First-principles data

C vacancy close to the SiO₂/4H-SiC interface, SiO₂ covering both polar faces of the 4H-SiC, SiO₂ on C-face 4H-SiC(0001̄), interface 2, 3.1 Å deep in the 4H-SiC, site with 4 Si neighbours | HSE06 (remark: one site in one model; this method missed its lab check) | -1/-2 CTL referenced to the VBM of amorphous SiO₂ 5.16 eV | depth of the (-1/-2) defect level below the conduction band edge of amorphous SiO₂ 2.31 eV